First-principles data

r²SCAN gives antiperovskite Fe3InN(110) a surface energy γ of 1.36 J/m^2.

r²SCAN gives Hf8In4N5 (space group R-3m) a mass density of 11.94 g cm⁻³, a decomposition energy (negative if stable) of 31 meV/atom, an E_coh of 6.20 eV/atom and a density of states at the Fermi level of 0.35 per eV per atom.

r²SCAN predicts that the (010) surface of wolframite-type ScTaO4 (space group P2/c) has an ionisation energy of 7.29 eV.

r2SCAN+rVV10 predicts that orthorhombic CsSc3Te5 (space group Pnma, orthorhombic) has an atomic volume of 33.0 A^3/atom.

r²SCAN predicts that hexagonal Mn3Co2As5(10-16) (space group P6_3/mmc, hexagonal) has a surface energy γ of 1.00 J/m^2.

r²SCAN gives rhombohedral CoPt3(0001) (space group R-3m, rhombohedral) a surface energy γ of 1.24 J/m^2.

band alignment in G0W0 (on r2SCAN's bands) gives tetragonal FrCsS(101) (space group P4/nmm, tetragonal) an ionization energy (G0W0) of 3.89 eV.

the study of a defect (r2SCAN, against HSE06's band edges) gives interstitial F in BeSiN2 (space group Pca21) an energy of formation of the defect with the Fermi energy at the gap centre, in the growth limit that favours it of 6.34 eV and a fluorine interstitial defect formation energy relative to the pure element, with the Fermi level at midgap of 2.04 eV.

Experiment gives PrNi5 (P6/mmm) a density of 8.55 g/cm³ (CaCu5 type, X-ray density from lattice constants). r²SCAN predicts that PrNi5 (space group P6/mmm) has a mass density of 8.67 g cm⁻³, a decomposition energy (negative if stable) of -35 meV/atom and a density of states at the Fermi level of 0.72 per eV per atom.

r2SCAN+rVV10 gives tetragonal InAlSb2(110) (space group I-42d, tetragonal) a surface energy γ of 0.65 J/m^2.

r2SCAN+rVV10 predicts that AcNbO4 (space group Pnma) has a ΔHf of -3.45 eV/atom.

r²SCAN gives tetragonal Li2SrC3 (space group I4/mmm, tetragonal) an atomic volume of 12.4 A^3/atom.

r²SCAN gives triclinic Li14Zn12N13 (space group P1, triclinic) an atomic volume of 9.5 A^3/atom.

r2SCAN+rVV10 predicts that MgSc2HfTe6 (space group Fdd2) has an elastic shear modulus of 26 GPa and a modulus of elasticity of 64 GPa.

r²SCAN predicts that monoclinic Mg5Co2Ti7N14 (space group C2/m, monoclinic) has a ΔHf of -1.36 eV/atom.

r²SCAN gives orthorhombic Zn2Be3Te5(150) (space group Cmc2_1, orthorhombic) a surface energy γ of 0.30 J/m^2.

r²SCAN gives MnNi3Si8 (space group Pm-3m) a ΔHf of -0.31 eV/atom.

HSE06 predicts that trigonal LiHgGaF6 (space group P-31c, trigonal) has a theoretical band gap of 4.77 eV.

r²SCAN gives orthorhombic Sm3Y2Pt2Pb (space group Cmcm, orthorhombic) (remark: 4f moments left out) a maximum on-site magnetic moment of 0.04 Bohr magnetons, a magnetisation μ0M of 0.02 T and an absolute spin polarisation at the Fermi level of 5 %.

r2SCAN+rVV10 predicts that Hf28N29 (space group R-3m) has a ΔHf of -1.97 eV/atom.

r²SCAN gives orthorhombic Ba2MnO3(011) (space group Pnma, orthorhombic) a r2SCAN E_ads(H2, molecular) of -0.14 eV.

r2SCAN+rVV10 gives tetragonal TlBa2Ta3O10(001) (space group P4/mmm, tetragonal) a surface energy γ of 0.31 J/m^2.

r2SCAN+rVV10 gives monoclinic MoSb11As12Te36 (space group Pm, monoclinic) a mass density of 6.15 g cm⁻³, a decomposition energy (negative if stable) of 29 meV/atom, an E_coh of 2.78 eV/atom and a density of states at the Fermi level of 0.00 per eV per atom.

r2SCAN+U gives trigonal BaMgO2 (space group P3_121, trigonal) a ΔHf of -2.88 eV/atom.

r²SCAN gives orthorhombic Zr4Ge2Bi(100) (space group Cmce, orthorhombic) a work function of 4.35 eV.

HSE06 predicts that tetragonal Ag2AlBSe4 (space group I-4, tetragonal) has a ΔHf of -0.45 eV/atom.

r²SCAN predicts that orthorhombic Cs2Ga2O(BO3)2 (space group C222_1, orthorhombic) has a compression modulus of 33 GPa.

r2SCAN+U predicts that triclinic MgMoO3 (space group P-1, triclinic) has an elastic shear modulus of 72 GPa and a modulus of elasticity of 188 GPa.

r²SCAN gives trigonal LiHf2ZrRu2Ir3Al2Si (space group P3m1, trigonal) an atomic volume of 15.1 A^3/atom.

HSE06+D3 predicts that orthorhombic indium(I) iodide (space group Cmcm, orthorhombic) has a theoretical band gap of 1.30 eV.

r²SCAN gives tetragonal NaBa2Th2Os6Si6 (space group I4/mmm, tetragonal) a magnetic moment of 0.00 Bohr magnetons per atom.

r²SCAN predicts that hexagonal NaU2Hf4P7 (space group P6_3/mmc, hexagonal) has a ΔHf of -1.28 eV/atom.